## Cs2CeSc2S6 in C2/m, #12
r²SCAN+rVV10 results
Vzz at the Sc nucleus: 0.58 ×10²¹ V/m²
EFG asymmetry parameter η at the Sc site: 0.04
magnitude of the Sc quadrupole coupling constant: 3.10 MHz
highest Sc NQR frequency: 0.664 MHz

## GdIr4B4 in P4_2/n, #86
r2SCAN results
Vzz at the Gd nucleus: 12.8 ×10²¹ V/m²
EFG asymmetry parameter η at the Gd site: 0.00
magnitude of the Gd quadrupole coupling constant: 394 MHz
highest Gd NQR frequency: 197 MHz
Vzz at the B nucleus: 1.38 ×10²¹ V/m²
EFG asymmetry parameter η at the B site: 0.66

## CuCrVS4 in Imma, #74
r2SCAN results
Vzz at the Cu nucleus: 0.58 ×10²¹ V/m²
EFG asymmetry parameter η at the Cu site: 0.65
magnitude of the Cu quadrupole coupling constant: 3.10 MHz
highest Cu NQR frequency: 1.66 MHz
Vzz at the Cr nucleus: 0.91 ×10²¹ V/m²
EFG asymmetry parameter η at the Cr site: 0.97

## Sr2LaPt4Sn3 in P-4m2, #115
r2SCAN results
Vzz at the Sr nucleus: 2.12 ×10²¹ V/m²
EFG asymmetry parameter η at the Sr site: 0.17
magnitude of the Sr quadrupole coupling constant: 15.7 MHz
highest Sr NQR frequency: 2.61 MHz
Vzz at the La nucleus: 19.3 ×10²¹ V/m²
EFG asymmetry parameter η at the La site: 0.00